First-principles data

DFT (r2SCAN) predicts that monoclinic strontium indium tantalum oxide SrInTaO₅ (102̄) in C2/c, No. 15 (outermost layer O, subsurface O and SrInTaO, from the bulk band edges) has a CBM depth below vacuum of 2.6 eV.